Calculated properties

formula & space group & system & functional & average outward displacement of the defect's nearest neighbors [angstrom] & largest displacement magnitude among host-lattice atoms [angstrom] \\
\hline
Ge2Si7C & Cm & neutral Ge_Si (site 5 of 7), 30-atom cell & PBEsol & 0.092 & 0.117 \\
BeGeAsP & Pm & neutral Be_Ge (site 2 of 2), 32-atom cell & PBE & -0.172 & 0.224 \\
GeSi15 & Cm & neutral v_Si (site 8 of 15), 48-atom cell & r2SCAN & -0.152 & 0.554 \\
WTaN2 & P-6m2 & neutral v_Ta, 36-atom cell & PBEsol & 0.070 & 0.087 \\